Calculated properties

- diffusion of the pair of substitutional As and a vacancy on Si sites along the Σ9 (221)[1-10] symmetric tilt grain boundary in diamond-cubic Si, q = 0: DFT (PBEsol) (remark: not checked against measurements; the saddle's electronic state is unsure) [11̄0] migration barrier 1.41 eV, minimum migration barrier over directions, relative to the bulk value 0.45 eV, migration barrier in the easiest direction minus the bulk's, plus the segregation energy -0.15 eV
- clean InAs(110), reaction Te(C2H5)2(g) → TeC2H5* + C2H5* (dissociative adsorption; TeC2H5 goes to the In atom and C2H5 to the As atom) at two bonded surface atoms (bare In and bare As), 1.57 nm² cell: r2SCAN+rVV10 product-state bond length of the newly formed Te–In bond 2.76 Å, product-state bond length of the newly formed C–As bond 1.99 Å
- ZB GaAs, hydrogen-sulfur pair (Hᵢ–S_As), charge +1, spin 1/2, about C3v symmetry, nucleus: As with 4 Ga at 2.42 to 2.45 Å, 4.57 Å from the atom with the most spin, mean of 3 alike: PBEsol on HSE06 geometries (remark: this charge is never the stable one; the isotropic part lacks core polarization; in a test radical the isotropic part was over 25% off the all-electron value) ⁷⁵As isotropic hfcc 18.9 MHz, ⁷⁵As anisotropic HFCC (A∥ − A_iso)/2 14.3 MHz
- wurtzite AlN, titanium-hafnium pair (Ti_Al–Hf_Al), charge -1, spin 3/2, about C1 symmetry, nucleus: Hf with 4 N at 2.02 to 2.15 Å, part of the defect, 2.75 Å from the atom with the most spin: hybrid DFT (HSE06) (remark: hardly checked against measurements for such a metal; the ground state is unsure; the orbital term is left out, and may be large; the isotropic part lacks core polarization) ¹⁷⁷Hf principal hyperfine coupling constant (smallest in magnitude) 44.1 MHz, ¹⁷⁷Hf principal hyperfine coupling constant (middle by magnitude) 44.7 MHz, ¹⁷⁷Hf A-tensor eigenvalue of largest magnitude 72.7 MHz
- clean (110) surface of InP, Ru atom (in O3Ru; bonded to 3 O, and to In of the surface) of reacted RuO4 (split into O3Ru (on In and P) and O (on In and P)), surface concentration Γ = 0.68 nm⁻²: r2SCAN ΔSCF on r2SCAN+rVV10 geometries (remark: not checked against measurements; other products may be lower; less sure for a transition metal in a compound) Ru 3d5/2 binding-energy shift excluding final-state relaxation, relative to Ru coordinated to 4 O in gaseous RuO₄ -6.27 eV
- bare Ta(110), C atom (bonded to H, 2 C and Hf, and to 3 Ta of the surface) of intact adsorbed HfCp(NMe2)3, coverage 0.81 per nm²: PBEsol ΔSCF on r2SCAN+rVV10 geometries (remark: not checked against measurements; partly dissociated, with a bond stretched by over 18%) core-level C 1s binding-energy shift (relative to C bonded to H, 2 C and Hf in gaseous HfCp(NMe2)3, after adding the adsorbate-free surface's work function) 0.26 eV
- near-interface V_O, SiO₂ on Si-strained Si₀.₅Ge₀.₅(001), 5.7 Å into the amorphous SiO2 from interface 1, total charge 0, reaction: Si-Si + HF → Si-F + H-Si: RPBE (remark: one path at one site in one model; the reactants have a lower arrangement; not checked against measurements) EIS relative to neutral site + HF(g) 0.57 eV
- nitrided SiO2 on 4H-SiC(11-20), N atom (bonded to 3 Si at 1.75 to 1.77 Å; 3.6 Å from the defect's centre; 0.9 Å into the 4H-SiC from the interface) at interstitial H (charge -1; 3.8 Å into the 4H-SiC from the interface) in a stack: HSE06 ΔSCF (remark: atoms' shifts narrowly missed their lab check; one small model of the interface) binding-energy separation between the N 1s core level and the 4H-SiC VBM (calibrated with one measured line) 395.50 eV
- isolated (112̄0)-oriented La₂O₃ film with 8 cation layers, taken from the hexagonal P-3m1 structure, indexed in a 3.9 × 3.9 × 6.1 Å basis, double-sided HF adsorption, 2 per side per 41 Å² cell: PBEsol on r2SCAN+rVV10 geometries (remark: not checked against measurements; sensitive to the arrangement of H) magnitude of the vacuum-level step across the film 0.01 eV
- the reaction Ru(EtCp)(dmpd)* → Ru(EtCp)* + dmpd* on Ru(10-15) precovered with 5.9 NH per nm², 1.69 nm² cell, dmpd: 2,4-dimethylpentadienyl: harmonic transition-state theory on r2SCAN+rVV10//rev-vdW-DF2 (remark: the same calculation in rev-vdW-DF2 missed its lab check on clean surfaces' barriers; the layer rearranges into a higher form than its reference, and a lower one may exist; the search may have missed a lower arrangement of the layer; may be too fast, as any rise to the separated fragments isn't counted) log10 of the forward rate constant in s⁻¹ at 200 °C 4.7, log10 of the forward rate constant in s⁻¹ at 300 °C 6.1, log10 of the forward rate constant in s⁻¹ at 400 °C 7.2, common logarithm of the reaction probability per surface collision from the gas phase at 300 °C, layer blocking not included 0.0
- monoclinic HfO2 [P21/c], S on O's site next to interstitial Li, charge +1, on the O site with 3 Hf at 2.04 to 2.14 Å, atom: Li with 4 O at 1.82 to 2.14 Å, 3 Hf at 2.49 to 2.83 Å and 1 S at 2.68 Å, part of the defect: HSE06 ΔSCF on r2SCAN geometries (remark: such values missed their lab check, which had only other elements) Li 1s core-level shift with respect to Li_Hf in the -3 charge state 1.24 eV
- gaseous SnS, name: tin monosulfide: G0W0@ωB97X-D3(BJ)//ωB97X-D3(BJ) ionization energy of occupied level 1, counted from the highest, degenerate levels grouped 9.5 eV